lithium metatantalate (LiTaO₃) in Cmcm by SCAN (remark: doubtful: it includes the strain energy of another functional's geometry) => energy relative to the R3c phase 192.7 meV per atom